Simulation summary

According to PET-OMat-S+D3(BJ) (machine-learned potential), a 2D sheet of ordered InSe₀.₅S₀.₅ in P6₃mc (thickness of 4 layers) has an energy of cleavage of 0.33 J/m2. At the r2SCAN level, a neutral B antisite on the Pt site (B_Pt) in CaLaPt₂Ni₆B₂ in P6/mmm (36-site supercell) shows an average DOS within approximately ±0.4 eV of the Fermi level of 0.417 states/eV per atom. According to LDA, NbIr₈(110) surface in I4/mmm (17.4 Å thin film) has a workfunction of 5.23 eV. According to BEEF-vdW, ScMn₆Sn₆ in P6/mmm (remark: doubtful: the average over energy may be far from the value at the Fermi level itself, and can even change the other way) has an average DOS within approximately ±0.4 eV of the Fermi level of 0.559 states/eV per atom and a DOS spin polarization near EF of -13.46 %. According to PBEsol, CdB₂ in P6/mmm has an average DOS within approximately ±0.4 eV of the Fermi level of 0.232 states/eV per atom. According to SCAN+rVV10, MgZrIrIn in F-43m (remark: doubtful: it includes the strain energy of another functional's geometry) has a formation energy from the elements of -0.65 eV atom⁻¹. At the PBEsol level, MgCuAgTiS₄ in I-4 shows a bulk modulus B of 73 GPa. According to PBEsol, Cs2ZnF5 in P4/mmm has a formation energy from the elements of -2.32 eV atom⁻¹. According to PBEsol, Sr₂IrPtSn₄ in Amm2 has a θD from the mean sound velocity of 216.8 K. At the RPA@PBEsol level, FeCo₃ in Pm-3m (remark: doubtful: it includes the strain energy of another functional's geometry) shows a ΔH_mix from the Fm-3m end members Fe and Co of -39.64 meV/atom. At the HSE06 level, SrLa₂ZrO₆ in R3 shows a unit-cell edge length a of 6.010 Å and a lattice parameter c of 15.32 Å. At the r2SCAN level, a neutral Ga antisite on the Ca site (Ga_Ca) (14-fold site) in Ca₅MgGa₂ in Fmmm (32-site supercell) shows an average DOS within approximately ±0.4 eV of the Fermi level of 0.749 states/eV per atom. At the MS-B86bl level, the (110) surface of LaYPt2 in Amm2 (10.2 Å film) (remark: doubtful: it includes the strain energy of another functional's geometry) shows a surface energy σ of 0.94 J/m2. At the r2SCAN level, the (110) surface of RuCoCuAl in F-43m (8.2 Å film) shows a workfunction of 4.57 eV. At the mBEEF level, LaSbO4 in I41/a shows a computed energy gap of 3.48 eV. According to HSE12, the (001) surface of BaSO4 in Pnma (3.6 Å film) has a computed min. direct gap of 6.400 eV. According to r2SCAN+D3(BJ), a P-on-N substitution (P_N) in Sr₃NBi in P6₃/mmc (1/6 substitution) has a substitutional energy of 0.79 eV. At the GAM level, the (100) surface of Sr5Se4Te in I4/m (9.9 Å film) shows an ionisation energy of 4.31 eV. At the r2SCAN level, LiLa₄Ti₃O₁₂ in P-1 shows a unit-cell edge length a of 5.560 Å, a lattice constant b of 5.580 Å and a lattice parameter c of 7.864 Å. According to r2SCAN, LuSn₂(001) surface in Cmcm (4.3 Å thin film) has a surface energy σ of 0.78 J/m2. At the r2SCAN level, Ag2NiAlTe4 in C2 shows an average DOS within approximately ±0.4 eV of the Fermi level of 0.629 states/eV per atom. According to r2SCAN+D3(BJ), a Ta-on-W substitution (Ta_W) (next to 6 Se) in ordered W₀.₇₅Mo₀.₂₅S₀.₅Se₁.₅ in Cm (1/6 substitution) has a unit-cell edge length a of 6.564 Å, a lattice constant b of 25.71 Å, a lattice parameter c of 3.285 Å, an average nearest-neighbor distance at the 6-coordinate dopant site of 2.547 Å and a relative change in volume per atom of 0.515 %. At the optB88-vdW level, AuZn₅(010) surface in P2₁/m (12.0 Å thin film) (remark: doubtful: it includes the strain energy of another functional's geometry) shows a surface energy σ of 1.45 J/m2. According to r2SCAN, Au6In3Sb2 in P21/c has a formation energy from the elements of -0.09 eV atom⁻¹. At the r2SCAN+rVV10 level, BaNi₂Ge(11-20) surface in R-3m (4.1 Å thin film) shows a surface energy σ of 1.19 J/m2. According to r2SCAN+rVV10, ordered CdSe₀.₅Te₀.₅(100) surface in Pmn2₁ (8.9 Å thin film) has a computed min. direct gap of 1.770 eV. At the r2SCAN level, ScRuIn(10-10) surface in P-62m (10.9 Å thin film) shows an average nearest-neighbor distance ⟨dNN⟩ of 2.715 Å, a distance between the top and bottom atomic planes of the slab of 9.687 Å and a separation of the closest pair of atoms of 2.679 Å. At the TASK level, a neutral vacancy on the Br sublattice (V_Br) (next to 1 Pt) in Cs₂PtHgBr₆ in I4/mmm (30-site supercell) shows a computed widest gap in the density of states around EF of 0.367 eV and a computed HOMO-LUMO energy gap ΔEHL of 0.367 eV. According to LAK, RhPSe(110) surface in P2₁3 (8.2 Å thin film) (remark: doubtful: the gap is so narrow that the bands may be crossed or inverted) has a computed min. direct gap of 0.116 eV. According to r2SCAN, Ba₆PtS₅ in C2/m has a computed min. direct gap of 2.965 eV. At the r2SCAN+D3(BJ)-ATM level, a neutral As vacancy in Na3AlAs2 in Ibam (48-atom cell) shows a net μ_spin per cell of 1 μ_B and a maximum local spin moment of 0.058 μ_B. At the revTPSS level, BaHfF₆ in Cmme (remark: doubtful: it includes the strain energy of another functional's geometry) shows a formation energy from the elements of -3.87 eV atom⁻¹.